DFT results

Compound, Case, Method, Effective number of nearest neighbors of N, Mean bond distance of N to its bonded neighbours [Å]
wurtzite Al0.67Sc0.33N with 8.33% Ga on the cation sublattice, "film orientation (0001), -2% biaxial strain, Al28Sc16Ga4N48 simulation cell, one quasi-random structure", r2SCAN+rVV10, 3.8, 1.936
wurtzite GaN co-doped with Mg (4.17% of cation sites) and Sn (4.17% of cation sites), "fully relaxed, single Ga44Mg2Sn2N48 SQS", r2SCAN+rVV10, 4.0, 1.953
zincblende Ga0.75Sc0.25N with 2.08% Lu cation substitution, "fully relaxed, single Ga35Sc12LuN48 SQS", r2SCAN+rVV10, 3.9, 1.985
wurtzite AlN co-doped with Mg (16.7% of cation sites) and Ta (8.33% of cation sites), "film orientation (0001), 0% biaxial strain, Al36Mg8Ta4N48 simulation cell, one quasi-random structure", r2SCAN+rVV10, 3.9, 1.917
layered hexagonal (held flat) Ga0.75Sc0.25N with B on 4.17% of the cation sites, "stress-free, one quasi-random Ga34Sc12B2N48 cell", r2SCAN+rVV10, 3.4, 1.933
wurtzite GaN co-doped with Zn (16.7% of cation sites) and Ti (16.7% of cation sites), "fully relaxed, single Ga32Zn8Ti8N48 SQS", r2SCAN+rVV10, 3.9, 1.952
zinc blende Al0.75Sc0.25N with Ti on 12.5% of the cation sites and compensating vacancies on 4.17% of the cation sites, "stress-free, one quasi-random Al28Sc12Ti6N48 cell", r2SCAN+rVV10, 3.6, 1.934
rock salt AlN with Mg on 12.5% of the cation sites and Ti on 12.5% of the cation sites, "stress-free, one quasi-random Al36Mg6Ti6N48 cell", r2SCAN+rVV10, 5.9, 2.044
wurtzite Al0.75Sc0.25N with 16.7% La on the cation sublattice, "film orientation (0001), +1% biaxial strain, Al28Sc12La8N48 simulation cell, one quasi-random structure", r2SCAN+rVV10, 3.4, 1.979
"Al0.83Sc0.17N:La (16.7 cat%), layered hexagonal structure with the layers fixed flat", "fully relaxed, single Al32Sc8La8N48 SQS", r2SCAN+rVV10, 3.6, 1.993
"Al0.67Sc0.33N:B (16.7 cat%), layered hexagonal structure with the layers fixed flat", "Al24Sc16B8N48 SQS supercell, one configuration, coherent with wurtzite (0001) at +2% biaxial strain", r2SCAN+rVV10, 2.6, 1.748
wurtzite AlN co-doped with Ca (8.33% of cation sites) and Zr (8.33% of cation sites), "film orientation (0001), -2% biaxial strain, Al40Ca4Zr4N48 simulation cell, one quasi-random structure", r2SCAN+rVV10, 3.7, 1.901
"Al0.75Sc0.25N:In (8.33 cat%), layered hexagonal structure with the layers fixed flat", "fully relaxed, single Al32Sc12In4N48 SQS", r2SCAN+rVV10, 4.5, 2.013
"Al0.67Sc0.33N:In (4.17 cat%), layered hexagonal structure with the layers fixed flat", "fully relaxed, single Al30Sc16In2N48 SQS", r2SCAN+rVV10, 4.5, 2.023
wurtzite GaN co-doped with Zn (16.7% of cation sites) and Si (16.7% of cation sites), "film orientation (0001), -2% biaxial strain, Ga32Zn8Si8N48 simulation cell, one quasi-random structure", r2SCAN+rVV10, 3.7, 1.884
zincblende Al0.67Sc0.33N with 16.7% B cation substitution, "fully relaxed, single Al24Sc16B8N48 SQS", r2SCAN+rVV10, 2.7, 1.761